formula, space group, functional, remark, net spin moment [μ_B/atom]
tetragonal Al4InN5, "I-4, #82", HSE06 hybrid DFT, -, 0.00
rhombohedral InMo3Re3Se2Te6, "R3, #146", r²SCAN+rVV10, -, 0.00
monoclinic AlN4SbZn2, "Pc, #7", r²SCAN+rVV10, -, 0.00
monoclinic O25Ti12, "Cm, #8", r2SCAN meta-GGA, -, 0.00
rhombohedral CaI6K4, "R-3c, #167", r²SCAN+rVV10, -, 0.00
rhombohedral KO3Zr4, "R-3m, #166", r2SCAN meta-GGA, -, 0.00
Ba20OTe19, P-1, r²SCAN+rVV10, -, 0.00
rhombohedral La6NbO12, "R-3, #148", r2SCAN meta-GGA, -, 0.05
rhombohedral O12P3TiV, "R-3, #148", r²SCAN+U+rVV10, -, 0.00
orthorhombic P2Rb2Sn, "Ibam, #72", r2SCAN meta-GGA, -, 0.00
monoclinic Cu3OPSe3, "Cm, #8", r2SCAN meta-GGA, -, 0.00
orthorhombic FeMg2N6Ti3, "Pmma, #51", r2SCAN meta-GGA, -, 0.00
tetragonal SnTaW2, "P4/nmm, #129", r2SCAN meta-GGA, -, 0.00
trigonal C6GeSi5, "P3m1, #156", r²SCAN+rVV10, -, 0.00
monoclinic Ag7Al7HfNiTe16, "P2, #3", HSEsol, -, 0.00
orthorhombic nickel digermanide, "Pnnm, #58", r2SCAN meta-GGA, -, 0.00
tetragonal Ni2Pt, "I4/mmm, #139", r2SCAN meta-GGA, the magnetic order is undecided, 0.60
rhombohedral As2Ba2Cd2S, "R-3m, #166", r²SCAN+rVV10, -, 0.00
Ta2Nb2C3As2, R-3m, r2SCAN meta-GGA, -, 0.00
tetragonal Al2BaIr6Sb2Sc6, "P-4m2, #115", r2SCAN meta-GGA, -, 0.00
monoclinic Fe5KO12Si2, "C2, #5", r²SCAN+U, -, 0.00
tetragonal Mg2NiY2, "I4/mmm, #139", DFT-LDA, -, 0.00
orthorhombic CaGa, "Cmcm, #63", r2SCAN meta-GGA, -, 0.00
rhombohedral Ba2HgO3, "R-3m, #166", r2SCAN meta-GGA, -, 0.00
MgSb8, R-3, r²SCAN+rVV10, -, 0.00
tetragonal AlErSc, "I4/mmm, #139", r2SCAN meta-GGA, 4f moments left out, 0.00
trigonal CaTe6ThY2, "P-31m, #162", r²SCAN+rVV10, -, 0.00
hexagonal B2Ce, "P6/mmm, #191", r2SCAN meta-GGA, -, 0.00
trigonal Be2C2Ti, "P-3m1, #164", r2SCAN meta-GGA, -, 0.00
Sc2Hf5Zr3C5N5, P2/c, r2SCAN meta-GGA, -, 0.00
orthorhombic CdHfO8Rb4Y2, "Cmce, #64", r²SCAN+rVV10, -, 0.00
rhombohedral IrLa6O12, "R-3, #148", r2SCAN meta-GGA, -, 0.00